Computed values

1. gaseous Ni(CO)3(NMe3), name: tricarbonyl(trimethylamine)nickel: ωB97X-D3(BJ) distance between the central Ni atom and a coordinating C atom 1.807 angstrom, r(Ni-N) 2.137 angstrom, min ∠C-Ni-C 112 deg, largest angle subtended at Ni by two C atoms 113 deg, C–Ni–N angle 106 deg
2. transition state of the gas-phase protolysis NiCp2 + HCl → NiCpCl + CpH, on the triplet surface: ωB97X-D3(BJ) distance between the Ni and C atoms of the bond being broken 2.24 angstrom, breaking-bond Ni-C MBO 0.97, distance between the H and Cl atoms of the bond being broken 1.44 angstrom, breaking-bond H-Cl MBO 0.63, distance between the Ni and Cl atoms of the bond being made 2.39 angstrom, BO_Mayer(Ni–Cl) of the forming bond 0.44
3. gas-phase ligand exchange NiCp2 + Al(CH3)3 → Ni(CH3)Cp + Al(CH3)2Cp: ωB97X-D3(BJ) interatomic distance R(Ni-C) of the newly created bond in the first product 1.95 angstrom, Mayer bond order between the newly bonded Ni and C atoms in the first product 1.05, Hirshfeld partial charge on the Ni atom of the first product 0.28 e, r(Al–C) for the bond formed in the second product 2.26 angstrom, BO_Mayer(Al–C) of the new bond in product 2 1.88, Hirshfeld charge at the Al center of the second product 0.50 e
4. the transition state of the gas-phase ligand exchange NiCp2 + AlH3 → NiHCp + AlH2Cp, triplet path, step 1 of 2: ωB97X-D3(BJ) length of the Ni–C bond that is cleaved in the reaction 2.12 angstrom, Mayer bond order (MBO) of the Ni–C bond cleaved during the reaction 1.33, length of the Al–H bond that is cleaved in the reaction 1.60 angstrom, Mayer bond order (MBO) of the Al–H bond cleaved during the reaction 0.87, Ni-H internuclear distance for the bond formed in going from reactants to products 2.53 angstrom, nickel-hydrogen bond order from Mayer analysis for the bond that the reaction forms 0.08
5. prereaction adduct in the vapor-phase silylation Ni(CH2CHCH2)2 + Si2H6 → Ni(CH2CHCH2)(SiH3) + SiH3CH2CHCH2, spin-zero state: ωB97X-D3(BJ) length of the Ni–C bond that is cleaved in the reaction 2.01 angstrom, Mayer bond order (MBO) of the Ni–C bond cleaved during the reaction 1.65, breaking Si–Si bond length 2.85 angstrom, Mayer index for the Si–Si bond that undergoes scission 0.24, Ni-Si internuclear distance for the bond formed in going from reactants to products 2.23 angstrom, nickel-silicon bond order from Mayer analysis for the bond that the reaction forms 0.68
6. product complex of the gas-phase silylation NiCp2 + SiH4 → Ni(SiH3)Cp + CpH, spin multiplicity 3: ωB97X-D3(BJ) length of the Ni–C bond that is cleaved in the reaction 2.52 angstrom, Mayer bond order (MBO) of the Ni–C bond cleaved during the reaction 0.40, length of the H–Si bond that is cleaved in the reaction 2.74 angstrom, Mayer bond order (MBO) of the H–Si bond cleaved during the reaction 0.00, Ni-Si internuclear distance for the bond formed in going from reactants to products 2.34 angstrom, nickel-silicon bond order from Mayer analysis for the bond that the reaction forms 0.89
7. product complex of the gas-phase protolysis NiCp2 + HI → NiCpI + CpH, spin multiplicity 3: ωB97X-D3(BJ) length of the Ni–C bond that is cleaved in the reaction 2.48 angstrom, Mayer bond order (MBO) of the Ni–C bond cleaved during the reaction 0.43, length of the H–I bond that is cleaved in the reaction 5.27 angstrom, Mayer bond order (MBO) of the H–I bond cleaved during the reaction 0.00, Ni-I internuclear distance for the bond formed in going from reactants to products 2.50 angstrom, nickel-iodine bond order from Mayer analysis for the bond that the reaction forms 0.96
8. gaseous NiCpF, name: (cyclopentadienyl)fluoronickel: ωB97X-D3(BJ) distance between the central Ni atom and a coordinating C atom 2.147 angstrom, r(Ni-F) 1.766 angstrom, θ(Cp-Ni-F) 180 deg